Computed values

formula, symmetry, case, method, remark, result
YScInN3, Imm2, (001)-plane biaxial strain: -0.5%, HSE, -, calculated band gap 2.26 eV
In2Bi2S5, P-3m1, -, r2SCAN+D4, -, mean density of states in a window of roughly ±0.2 eV centred on EF 0.204 states/eV per atom
Zr3Nb5Pd2, Amm2, -, r²SCAN, doubtful: the cell and its end members may not have kept one structure, "E_mix (ref. Nb4Pd and Zr4Pd, both Fmmm) 83.25 meV atom⁻¹"
Ba2Al3Si, P-6m2, -, HISS+SOC, -, volume 29.4 A^3/atom
Zn2Si, Fm-3m, (001)-plane biaxial strain: +2%, r²SCAN, -, wavenumber of the lowest-lying optical phonon at the Brillouin zone centre (negative if imaginary) 125.7 cm-1
RhCu2Al, P4mm, -, HISS, -, calculated band gap 0.00 eV
Rb2PdS2, Immm, -, r2SCAN+D3(BJ), -, electron band mass 0.85 m0
MgFePt2, P4/mmm, -, r²SCAN, -, magnetic moment per atom 0.93 μB per atom
Hf3Te2, I4/mmm, +0.75% biaxial strain in the (001) plane, r2SCAN+D3(BJ), -, "mean density of states in a window of roughly ±0.2 eV centred on EF 0.456 states/eV per atom; energy relative to the unstrained structure 1.848 meV atom⁻¹; average in-plane normal stress (+ tensile, − compressive) 1.672 GPa"
Mo3Al2GaSb3, Fmm2, -, r2SCAN+SOC, -, formation enthalpy -0.10 eV/atom
Te2As2Se, R-3m, -, r2SCANh, -, calculated minimum direct energy gap 0.968 eV
InGaZnO4, R3m, -, r2SCAN+D3(BJ), without LO-TO splitting, highest optical phonon frequency at Γ 656 cm-1